DFT results

- FeNiPt2 (#123), (001) in-plane biaxial strain of +1.5%, no out-of-plane cell relaxation: WC density of electronic states g(E) within roughly 0.2 eV on either side of the Fermi level 0.837 states/eV per atom, average Fermi velocity 3.298 10⁵ m/s, spin polarization around the Fermi energy -57.72 %, largest atomic spin magnetic moment 3.265 μ_B
- C18H15IF3NO (P1): HSE06+D3(BJ) calculated smallest direct gap 4.453 eV
- Pt3Ni (P4/mmm), +0.8% uniaxial strain along [001]: MS-B86bl volume 14 Å³ per atom
- Heusler Co2GaMn (#225), (001)-plane biaxial strain: +3.6%: rMGGAC magnetization M 1.3 μ_B/atom [experiment: unstrained Co2GaMn (L21, Fm-3m): saturation moment per atom = 1.01 μB (spontaneous magnetisation at 4.2 or 5 K)]